[MACE-MPA-0 (machine-learned potential)] H2LaLuO2S2 [Pm, No. 6]: V/N = 16.6 A^3/atom
[BEEF-vdW] GeMn4Nb2Si [P4/mmm, No. 123]: V/N = 13.2 A^3/atom
[DFT (r2SCAN)] NbO9Pb4Ta [P3c1, No. 158]: V/N = 16.7 A^3/atom
[DFT (PBEsol)] ScSe2 [Pmmn]: V/N = 19.7 A^3/atom